DFT results

YSe2Cl2 (C2/m)
functional: r²SCAN+SOC
energy separation of the spin-split valence bands: 0.00 meV
α (VB spin splitting): 0.00 eV Å
spin splitting of the conduction band: 0.00 meV
linear spin-splitting coefficient of the conduction band: 0.00 eV Å